Computed values

pair of neutral F and Ne atoms in vacuum, lowest-energy electronic solution found, interaction potential in units of the bare nucleus–nucleus Coulomb energy by scalar-relativistic r²SCAN (remark: not checked against measurements) → screening function at r = 0.3 Å 0.222, screening function at r = 0.35 Å 0.179, screening function at r = 0.4 Å 0.144, screening function at r = 0.45 Å 0.115, screening function at r = 0.5 Å 0.0925, screening function at r = 0.6 Å 0.0600
pair of neutral Rh and Tl atoms in vacuum, lowest potential curve found, separated-atom asymptote set to zero by scalar-relativistic CCSD(T) (remark: not checked against measurements; lacks spin-orbit coupling, which matters here) → interaction energy at a separation of 1.8 Å 7.046 eV, interaction energy at a separation of 2 Å 1.148 eV, interaction energy at a separation of 2.2 Å -1.014 eV, interaction energy at a separation of 2.4 Å -1.899 eV
Ge-substituted ZrO2 (monoclinic, P21/c) with a Ge cation fraction of 9.38%, fully relaxed, single Zr29Ge3O64 SQS by HSE06 (remark: not checked against measurements) → minimum pseudocubic lattice parameter 5.116 Å, intermediate axis length of the pseudocubic unit cell 5.123 Å, long-axis lattice parameter of the pseudocubic cell 5.368 Å
hydroxylated low-quartz SiO2(0001) with 9.7 × 10^14 cm⁻² geminal silanols, after adsorbing 4.2 × 10^14 cm⁻² HF, surface unit cell of 1.44 nm² by r²SCAN+rVV10 (remark: a rebuilt layer, which a real surface needn't reach) → number of back bonds broken in the simulation cell 1
4H-SiC (P63mc), O on C's site next to a vacancy of C, in the lowest form on its migration path by r²SCAN (remark: a rival form or path lies close; not checked against measurements) → lowest principal value of the force dipole tensor at defect charge q = +2, Fermi level at the top of the valence band (positive when it dilates the crystal) -26.5 eV, middle eigenvalue of the elastic dipole tensor, charge state +2, EF at the valence band maximum (positive for lattice expansion) -2.1 eV, most positive principal value of the elastic dipole tensor for charge state +2, Fermi level pinned at the VBM (positive for an expansive defect) 22.3 eV
system of two uncharged Zn atoms in free space, lowest potential curve found, separated-atom asymptote set to zero by scalar-relativistic Hartree-Fock (remark: not checked against measurements) → interaction energy at a separation of 2 Å 2.591 eV, interaction energy at a separation of 2.2 Å 1.507 eV, interaction energy at a separation of 2.4 Å 0.933 eV, interaction energy at a separation of 2.6 Å 0.615 eV, interaction energy at a separation of 2.8 Å 0.402 eV
ordered Hf0.5Zr0.5O2 (P-1, triclinic), substitutional tantalum impurity at the hafnium site (Ta_Hf), ordered alloy by r²SCAN with HSE06 band edges (remark: spin-orbit coupling matters here, and is left out; less sure for a partly filled d or f shell; the host's gap may be too narrow; this method missed its lab check) → E(0/+1) - E_VBM 4.50 eV, E_CBM - E(0/+1) 0.88 eV, E(-1/0) - E_VBM 4.88 eV, E_CBM - E(-1/0) 0.50 eV
amorphous MoO3 surface bearing 4.1 OH groups per square nanometer, a model of the native oxide on Mo metal, reaction O-H* + MoCl5 → O-MoCl4* + HCl at a full inhibitor layer of 3-hexyne (bound by hexyne + H* → C6H11*; 2.7 per nm²), less one molecule per cell,, 1.46 nm² surface unit cell by optB88-vdW//r²SCAN+rVV10 (remark: not checked against measurements; from a constrained structure, not a true saddle; one patch of a glass that a learned potential made; the constraint may raise the top; the products lie above the transition state) → apparent barrier (transition state vs. separated reactants) -0.64 eV, ΔETS, inhibited minus uninhibited surface, each at its best site -0.20 eV